Calculated properties

AlB₂ (P6/mmm, #191) by PBEsol → density of electronic states g(E) within roughly 0.4 eV on either side of the Fermi level 0.125 states/eV per atom, ħω_p (directional average) 9.053 eV, intraband plasma frequency ωp (E ∥ ab) 8.380 eV, Drude plasma energy ħω_p along the c axis 10.27 eV, ⟨ρλ⟩ (orientational average) 8.990 10⁻¹⁶ Ω m², ab-plane ρ × λ 10.78 10⁻¹⁶ Ω m²
Sn₇C (P4̄3m, #215) by HSE06 → density of electronic states g(E) within roughly 0.4 eV on either side of the Fermi level 0.238 states/eV per atom